Ga2O3 (amorphous), Ga atom (bonded to 5 O; 3.92 Å from the defect) at interstitial H (charge -1; as a hydroxyl; nearest metals Ga at 2.4 Å, Ga at 2.5 Å, Ga at 2.7 Å, Ga at 2.9 Å and Ga at 3.2 Å)
functional: r2SCAN meta-GGA
remark: not checked against measurements; a learned potential made the glass; metals trap two of the electrons; includes a lasting rearrangement of the glass; without the cell's charged background, about 0.2 eV higher per unit of positive charge; with the core hole its sign may differ
initial-state Ga 1s core-level binding energy shift relative to the Ga average in the defect-free film: -0.23 eV
initial-state Ga 1s core-level shift (CLS) from the same atom's binding energy in the pristine structure: 0.01 eV

In-Ga-O in the amorphous phase (In:Ga at. ratio 1:5), Ga atom (neighbours O at 1.86, 1.89 and 1.93 Å; H at 1.53 Å; nearest metal Ga at 3.12 Å; 1.53 Å from the defect) at interstitial H (charge -1; as H on metal; nearest metals Ga at 1.5 Å, Ga at 2.7 Å, Ga at 2.8 Å, Ga at 2.9 Å and Ga at 3.1 Å)
functional: r2SCAN meta-GGA
remark: not checked against measurements; a learned potential made the glass; usually not the lowest form at this charge; without the cell's charged background, about 0.2 eV higher per unit of positive charge; with the core hole its sign may differ
initial-state Ga 1s core-level binding energy shift relative to the Ga average in the defect-free film: -0.08 eV
initial-state Ga 1s core-level shift (CLS) from the same atom's binding energy in the pristine structure: -0.59 eV

Ga-Zn-O in the amorphous phase (Ga:Zn at. ratio 2:1), Ga atom (bonded to 4 O; 3.56 Å from the defect) at an O vacancy holding one H (charge +1; as H on metal; the missing O was bonded to 2 Ga and 1 Zn; nearest metals Ga at 1.6 Å, Zn at 2.4 Å, Ga at 2.4 Å, Ga at 3.1 Å and Ga at 3.1 Å)
functional: r2SCAN meta-GGA
remark: not checked against measurements; a learned potential made the glass; without the cell's charged background, about 0.2 eV higher per unit of positive charge; with the core hole its sign may differ
initial-state Ga 1s core-level binding energy shift relative to the Ga average in the defect-free film: 0.36 eV
initial-state Ga 1s core-level shift (CLS) from the same atom's binding energy in the pristine structure: 0.04 eV

amorphous Ga-Zn oxide (Ga:Zn = 1:1), Ga atom (with a share of the trapped electrons; neighbours O at 1.88 and 1.92 Å; H at 1.65 Å; nearest metal Ga at 2.52 Å; 1.15 Å from the defect) at an O vacancy holding one H (charge -1; as H on metal; the missing O was bonded to 2 Ga and 1 Zn; nearest metals Ga at 1.2 Å, Ga at 1.7 Å, Zn at 2.7 Å, Ga at 3.5 Å and Zn at 3.6 Å)
functional: r2SCAN meta-GGA
remark: not checked against measurements; a learned potential made the glass; metals trap two of the electrons; without the cell's charged background, about 0.2 eV higher per unit of positive charge; with the core hole its sign may differ
initial-state Ga 1s core-level binding energy shift relative to the Ga average in the defect-free film: 0.28 eV
initial-state Ga 1s core-level shift (CLS) from the same atom's binding energy in the pristine structure: 0.03 eV

amorphous In-Ga-Zn oxide (In:Ga:Zn = 1:2:1), Ga atom (bonded to 4 O; 3.61 Å from the defect) at an O vacancy (charge +2; the missing O was bonded to 1 In, 1 Ga and 1 Zn; nearest metals Zn at 2.4 Å, Ga at 2.8 Å, In at 2.9 Å, Ga at 3.1 Å and Ga at 3.2 Å)
functional: r2SCAN meta-GGA
remark: not checked against measurements; a learned potential made the glass; without the cell's charged background, about 0.2 eV higher per unit of positive charge; with the core hole its sign may differ
initial-state Ga 1s core-level binding energy shift relative to the Ga average in the defect-free film: 0.02 eV
initial-state Ga 1s core-level shift (CLS) from the same atom's binding energy in the pristine structure: 0.09 eV

In-Ga-O in the amorphous phase (In:Ga at. ratio 1:2), Ga atom (bonded to 5 O; 3.74 Å from the defect) at an O vacancy (charge 0; the missing O was bonded to 3 In and 1 Ga; nearest metals Ga at 1.8 Å, In at 2.0 Å, In at 2.0 Å, In at 2.8 Å and In at 3.6 Å)
functional: r2SCAN meta-GGA
remark: not checked against measurements; a learned potential made the glass; with the core hole its sign may differ
initial-state Ga 1s core-level binding energy shift relative to the Ga average in the defect-free film: 0.24 eV
initial-state Ga 1s core-level shift (CLS) from the same atom's binding energy in the pristine structure: 0.12 eV

amorphous In-Ga-Zn oxide (In:Ga:Zn = 1:4:1), Ga atom (bonded to 4 O; 3.77 Å from the defect) at an O vacancy (charge 0; the missing O was bonded to 1 Ga and 2 Zn; nearest metals Zn at 1.5 Å, Ga at 1.7 Å, Zn at 1.9 Å, Ga at 3.2 Å and In at 3.6 Å)
functional: r2SCAN meta-GGA
remark: not checked against measurements; a learned potential made the glass; includes a lasting rearrangement of the glass; with the core hole its sign may differ
initial-state Ga 1s core-level binding energy shift relative to the Ga average in the defect-free film: 0.24 eV
initial-state Ga 1s core-level shift (CLS) from the same atom's binding energy in the pristine structure: 0.35 eV

Ga-Zn-O in the amorphous phase (Ga:Zn at. ratio 5:1), Ga atom (bonded to 4 O; 3.30 Å from the defect) at interstitial H (charge -1; as a hydroxyl; nearest metals Zn at 2.3 Å, Ga at 2.3 Å, Ga at 2.4 Å, Ga at 2.7 Å and Ga at 3.0 Å)
functional: r2SCAN meta-GGA
remark: not checked against measurements; a learned potential made the glass; metals trap two of the electrons; includes a lasting rearrangement of the glass; without the cell's charged background, about 0.2 eV higher per unit of positive charge; with the core hole its sign may differ
initial-state Ga 1s core-level binding energy shift relative to the Ga average in the defect-free film: 0.14 eV
initial-state Ga 1s core-level shift (CLS) from the same atom's binding energy in the pristine structure: 0.06 eV